* Ir4AgRh2 (Amm2): PET-OMat-S (machine-learned potential) aggregate shear-wave velocity VS 2.634 km/s, ΘD (elastic) 356.2 K
* CoCu5Pd3 (Imm2): EAM (force field) aggregate shear-wave velocity VS 1.916 km/s, ΘD (elastic) 274.5 K
* Zn2Cd3HgS4Se2 (P1): PET-OMat-S (machine-learned potential) aggregate shear-wave velocity VS 1.966 km/s, ΘD (elastic) 223.5 K
* Rb2Li4Br5Cl (C2): PET-OMAD-S+D3(BJ) (machine-learned potential) aggregate shear-wave velocity VS 1.885 km/s, ΘD (elastic) 215.4 K
* Co2NiPt7Cu6 (P1): EAM (force field) aggregate shear-wave velocity VS 1.864 km/s, ΘD (elastic) 267.1 K
* Pb3STeSe (C2/m): r2SCAN meta-GGA aggregate shear-wave velocity VS 1.849 km/s, ΘD (elastic) 196.6 K
* LaCe3Co2Ni2N2 (Fmmm): SevenNet-l3i5 (machine-learned potential) aggregate shear-wave velocity VS 1.982 km/s, ΘD (elastic) 254.8 K
* Ca3MgO12 (C2): MACE-MPA-0+D3(BJ) (machine-learned potential) aggregate shear-wave velocity VS 3.478 km/s, ΘD (elastic) 512.6 K
* Cd5Hg7S10Se2 (Pm): PET-OMAD-S (machine-learned potential) aggregate shear-wave velocity VS 1.499 km/s, ΘD (elastic) 170.9 K
* Y7CoIrTe2 (Cm): MACE-MPA-0 (machine-learned potential) aggregate shear-wave velocity VS 2.175 km/s, ΘD (elastic) 242.0 K
* Co2Ni4Cu3Pt (C2): EAM (force field) aggregate shear-wave velocity VS 2.558 km/s, ΘD (elastic) 379.5 K
* AlIn3Ga2Te6 (Cm): PET-OMat-S (machine-learned potential) aggregate shear-wave velocity VS 1.674 km/s, ΘD (elastic) 181.8 K
* SrCoNiP2 (I-4m2): DFT (PBEsol) aggregate shear-wave velocity VS 2.741 km/s, ΘD (elastic) 361.1 K
* GdCu2Ge2 (I4/mmm): DFT (PBEsol) aggregate shear-wave velocity VS 2.678 km/s, ΘD (elastic) 348.4 K
* NbAu (Cmme): DFT (PBEsol) aggregate shear-wave velocity VS 1.604 km/s, ΘD (elastic) 209.9 K
* Sr2AgPdNi4Au4 (C2): MACE-MPA-0 (machine-learned potential) aggregate shear-wave velocity VS 1.801 km/s, ΘD (elastic) 225.9 K
* IrRhGa8Al2 (I422): PET-OMat-S (machine-learned potential) aggregate shear-wave velocity VS 2.477 km/s, ΘD (elastic) 320.1 K
* RbKNaCuF6 (F-43m): SevenNet-l3i5 (machine-learned potential) aggregate shear-wave velocity VS 2.515 km/s, ΘD (elastic) 338.0 K
* Ba2LaRu6Sb6 (Fmmm): PET-OMAD-S (machine-learned potential) aggregate shear-wave velocity VS 2.191 km/s, ΘD (elastic) 257.6 K
* ZrSc7Si (Fmm2): MACE-MPA-0 (machine-learned potential) aggregate shear-wave velocity VS 3.046 km/s, ΘD (elastic) 359.1 K
* LaPdSiGe (Amm2): PET-OMat-S (machine-learned potential) aggregate shear-wave velocity VS 2.475 km/s, ΘD (elastic) 300.1 K
* Hg4Se3S (Cm): MACE-MPA-0 (machine-learned potential) aggregate shear-wave velocity VS 1.295 km/s, ΘD (elastic) 139.6 K
* ordered Sc3Hf0.5Zr0.5O (Cm): r2SCAN meta-GGA aggregate shear-wave velocity VS 3.127 km/s, ΘD (elastic) 388.0 K
* La2RuRh3Si2P2 (C2): MACE-MPA-0 (machine-learned potential) aggregate shear-wave velocity VS 2.916 km/s, ΘD (elastic) 374.2 K